First-principles data

Crystal & System & Functional & Remark & Result \\
\hline
hydroxylated monoclinic HfO2(-111), with 2.3 terminal OH and 2.3 bridging OH per nm² & bis(ethylcyclopentadienyl)ruthenium adsorbed on a full inhibitor layer of (dimethylamino)trimethylsilane (bound by SiMe3(NMe2) + H* → SiC3H9* + C2H7N; 3.1 per nm²), 1.31 nm² cell & r2SCAN+rVV10 & crowded by its periodic images & closest approach of the molecule's H to any inhibitor C atom 2.60 Å; height of the precursor Ru atom above the topmost heavy atom of the undisturbed layer 2.5 Å; net charge of the adsorbed molecule by Bader charge analysis 0.01 e \\
clean copper (111) surface & bis(cyclopentadienyl)nickel adsorbed on a full inhibitor layer of aniline (bound by aniline → C6H6N* + ½ H2; 5.4 per nm²), less one molecule per cell,, 1.48 nm² surface unit cell & r2SCAN+rVV10 & - & closest approach of the molecule's H to any inhibitor C atom 2.61 Å; height of the precursor Ni atom above the topmost heavy atom of the undisturbed layer 3.0 Å; net charge of the adsorbed molecule by Bader charge analysis 0.05 e \\